Calculated properties

| crystal | system | theory | remark | result |
|---|---|---|---|---|
| amorphous In2O3 | O atom (bonded to 4 In; to 3 In without the defect; 2.72 Å from the defect) at an O vacancy (charge 0; the missing O was bonded to 3 In; nearest metals In at 1.9 Å, In at 2.0 Å, In at 2.3 Å, In at 2.5 Å and In at 3.4 Å) | LAK on r2SCAN geometries | such values missed their lab check; a learned potential made the glass; it may ionize in a larger cell; includes a lasting rearrangement of the glass | quadrupole coupling C_Q of ¹⁷O 3.65 MHz |
| amorphous In-Ga-Zn-O (In:Ga:Zn = 2:1:3) | O atom (bonded to 2 In and 2 Zn; 2.95 Å from the defect) at an O vacancy holding two H (charge 0; as two H on metals; the missing O was bonded to 1 Ga and 3 Zn; nearest metals Zn at 1.9 Å, Zn at 2.0 Å, Zn at 2.5 Å, Ga at 3.2 Å and Zn at 3.3 Å) | r2SCAN | such values missed their lab check; a learned potential made the glass | quadrupole coupling C_Q of ¹⁷O 2.24 MHz; field-gradient asymmetry η 0.48 |
| amorphous oxide of In and Zn in the atomic ratio 1:1 | O atom (bonded to 1 In and 3 Zn; 2.76 Å from the defect) at an O vacancy holding two H (charge +2; as one H on metal and a hydroxyl; the missing O was bonded to 3 In; nearest metals In at 1.9 Å, In at 2.3 Å, In at 2.7 Å, Zn at 3.3 Å and Zn at 3.4 Å) | HSE06 on r2SCAN geometries | such values missed their lab check; a learned potential made the glass; includes a lasting rearrangement of the glass | quadrupole coupling C_Q of ¹⁷O 1.26 MHz |
| amorphous In-Ga-Zn-O (In:Ga:Zn = 1:2:1) | O atom (bonded to 2 Ga and 1 Zn; 3.81 Å from the defect) at an O vacancy (charge +2; the missing O was bonded to 1 In, 2 Ga and 1 Zn; nearest metals In at 2.2 Å, Ga at 2.3 Å, Ga at 2.3 Å, Zn at 2.4 Å and Ga at 3.2 Å) | LAK on r2SCAN geometries | such values missed their lab check; a learned potential made the glass; includes a lasting rearrangement of the glass | quadrupole coupling C_Q of ¹⁷O 5.17 MHz |
| amorphous In-Ga-Zn-O (In:Ga:Zn = 1:1:2) | O atom (bonded to 1 In, 1 Ga and 2 Zn; 2.84 Å from the defect) at interstitial H (charge -1; as H on metal; nearest metals Zn at 1.8 Å, Zn at 1.8 Å, Zn at 2.5 Å, Zn at 2.7 Å and In at 3.0 Å) | HSE06 on r2SCAN geometries | such values missed their lab check; a learned potential made the glass; usually not the lowest form at this charge | quadrupole coupling C_Q of ¹⁷O 2.21 MHz |
| amorphous oxide of In and Zn in the atomic ratio 2:1 | O atom (bonded to 3 In and 1 Zn; to 2 In and 1 Zn without the defect; 3.60 Å from the defect) at interstitial H (charge -1; as a hydroxyl; nearest metals Zn at 2.3 Å, In at 2.5 Å, In at 2.7 Å, In at 2.8 Å and In at 2.9 Å) | r2SCAN | such values missed their lab check; a learned potential made the glass; it may ionize in a larger cell; metals trap two of the electrons, and in HSE06 such forms are almost never as stable as charge +1 | quadrupole coupling C_Q of ¹⁷O -3.05 MHz; field-gradient asymmetry η 0.89 |
| amorphous oxide of In and Ga in the atomic ratio 1:5 | O atom (bonded to 3 Ga at 1.84 to 1.97 Å), defect-free, quenched sample 8 | LAK on r2SCAN geometries | such values missed their lab check; a learned potential made the glass | quadrupole coupling C_Q of ¹⁷O 6.66 MHz |
| amorphous In-Ga-Zn oxide (In:Ga:Zn = 3:2:1) | O atom (bonded to 1 In, 1 Ga and 2 Zn; 3.26 Å from the defect) at an O vacancy holding two H (charge 0; as two H on metals; the missing O was bonded to 2 In, 1 Ga and 1 Zn; nearest metals Zn at 1.7 Å, Ga at 2.0 Å, In at 2.8 Å, In at 2.8 Å and In at 3.2 Å) | r2SCAN | such values missed their lab check; a learned potential made the glass; includes a lasting rearrangement of the glass | quadrupole coupling C_Q of ¹⁷O 2.22 MHz; field-gradient asymmetry η 0.78 |
| amorphous In-Ga-Zn-O (In:Ga:Zn = 4:1:1) | O atom (bonded to 3 In and 1 Ga at 1.86 to 2.43 Å), defect-free, quenched sample 6 | r2SCAN with semicore states | such values missed their lab check; a learned potential made the glass; the sign means little, as η is near 1 | quadrupole coupling C_Q of ¹⁷O -2.65 MHz |
| amorphous oxide of In and Ga in the atomic ratio 1:2 | O atom (neighbours Ga at 1.90 Å (which has 4 O), Ga at 1.97 Å (5 O), In at 2.20 Å (5 O), In at 2.24 Å (6 O); 2.45 Å from the defect) at an O vacancy holding one H (charge +1; as H on metal; the missing O was bonded to 1 In and 2 Ga; nearest metals Ga at 1.7 Å, In at 2.0 Å, Ga at 2.6 Å, Ga at 3.3 Å and In at 3.4 Å) | LAK on r2SCAN geometries | such values missed their lab check; a learned potential made the glass | quadrupole coupling C_Q of ¹⁷O 2.61 MHz; field-gradient asymmetry η 0.77 |
| amorphous In-Ga-Zn-O (In:Ga:Zn = 2:3:1) | O atom (bonded to 1 In and 2 Ga at 1.85 to 2.15 Å), defect-free, quenched sample 5 | r2SCAN with semicore states | such values missed their lab check; a learned potential made the glass | quadrupole coupling C_Q of ¹⁷O 5.63 MHz |
| amorphous Ga-Zn oxide (Ga:Zn = 2:1) | O atom (bonded to 2 Ga and 2 Zn; to 2 Ga and 1 Zn without the defect; 3.00 Å from the defect) at interstitial H (charge -1; as H on metal; nearest metals Ga at 1.6 Å, Ga at 2.7 Å, Zn at 2.8 Å, Zn at 3.0 Å and Ga at 3.0 Å) | r2SCAN | such values missed their lab check; a learned potential made the glass; usually not the lowest form at this charge; includes a lasting rearrangement of the glass | quadrupole coupling C_Q of ¹⁷O -2.06 MHz; field-gradient asymmetry η 0.47 |
| amorphous oxide of In and Zn in the atomic ratio 1:2 | O atom (bonded to 4 In; 3.83 Å from the defect) at an O vacancy with one H 2.9 Å away (charge -1; as H on metal; the missing O was bonded to 1 In and 3 Zn; the metals nearest to the vacant site are Zn at 1.5 Å, Zn at 1.6 Å, Zn at 1.9 Å, In at 2.7 Å and In at 2.9 Å) | LAK on r2SCAN geometries | such values missed their lab check; a learned potential made the glass; metals trap two of the electrons, and in HSE06 such forms are almost never as stable as charge +1 | quadrupole coupling C_Q of ¹⁷O -0.77 MHz |
| amorphous oxide of Ga and Zn in the atomic ratio 5:1 | O atom (bonded to 3 Ga and 1 Zn at 1.90 to 2.13 Å), defect-free, quenched sample 7 | LAK on r2SCAN geometries | such values missed their lab check; a learned potential made the glass; the sign means little, as η is near 1 | quadrupole coupling C_Q of ¹⁷O 2.15 MHz |
| amorphous oxide of In and Ga in the atomic ratio 1:1 | O atom (bonded to 2 In and 2 Ga; to 1 In and 2 Ga without the defect; 3.15 Å from the defect) at an O vacancy holding two H (charge 0; as two H on metals; the missing O was bonded to 2 In and 1 Ga; nearest metals Ga at 1.7 Å, In at 2.2 Å, In at 2.2 Å, In at 3.6 Å and Ga at 3.7 Å) | LAK on r2SCAN geometries | such values missed their lab check; a learned potential made the glass | quadrupole coupling C_Q of ¹⁷O 3.43 MHz |
| amorphous In-Zn oxide (In:Zn = 5:1) | O atom (bonded to 2 In and 2 Zn; 3.09 Å from the defect) at an O vacancy holding two H (charge +2; as one H on metal and a hydroxyl; the missing O was bonded to 2 In and 1 Zn; nearest metals Zn at 1.8 Å, In at 2.2 Å, In at 2.5 Å, In at 3.4 Å and In at 3.4 Å) | r2SCAN | such values missed their lab check; a learned potential made the glass; the sign means little, as η is near 1 | quadrupole coupling C_Q of ¹⁷O 1.36 MHz; field-gradient asymmetry η 0.93 |